Simulation summary

Within r2SCAN+U, Pr$_{2}$CoGaO$_{6}$ (praseodymium cobalt gallium oxide) in R-3, #148 is found to have a shear modulus of 92 GPa and a Young's modulus of 240 GPa.
BaZnO$_{2}$ (barium zinc oxide) in P3$_{1}$21, #152 was studied in r²SCAN, where its shear modulus equals 36 GPa and its Young's modulus equals 96 GPa.
KZnPS$_{4}$ in I-4, #82 was studied in r2SCAN+rVV10, where its shear modulus equals 16.3 GPa and its Young's modulus equals 41.1 GPa.
KScP$_{2}$O$_{7}$ in R3, #146 was studied in r²SCAN, where its shear modulus equals 42.2 GPa and its Young's modulus equals 99.4 GPa.
Within r²SCAN, Gd$_{3}$Co$_{7}$Ni$_{2}$B$_{6}$ (gadolinium cobalt nickel boride) in Cmmm, #65 is found to have a shear modulus of 129.2 GPa and a Young's modulus of 320 GPa.
Within r2SCAN+rVV10, Zn$_{2}$PCl in P-4m2, #115 is found to have a shear modulus of 24.9 GPa and a Young's modulus of 64.8 GPa.
double perovskite Sr$_{2}$ScSbO$_{6}$ in P2$_{1}$/c, #14 was studied in r²SCAN, where its shear modulus equals 88 GPa and its Young's modulus equals 224 GPa.
Within r²SCAN, IrInSn in F-43m is found to have a shear modulus of 37 GPa and a Young's modulus of 101 GPa.
beta-BiNbO$_{4}$ was studied in r²SCAN, where its shear modulus equals 49 GPa and its Young's modulus equals 123 GPa.
Within r²SCAN, NaAgRh$_{2}$O$_{4}$ (sodium silver rhodium oxide) in P2/m, #10 is found to have a shear modulus of 41 GPa and a Young's modulus of 114 GPa.
Within r²SCAN, YbCoC$_{2}$ (ytterbium cobalt carbide) in Amm2, #38 is found to have a shear modulus of 96.8 GPa and a Young's modulus of 240 GPa.
Within r²SCAN, ErNb$_{4}$C$_{5}$ (erbium niobium carbide) in I4/m, #87 is found to have a shear modulus of 192 GPa and a Young's modulus of 467 GPa.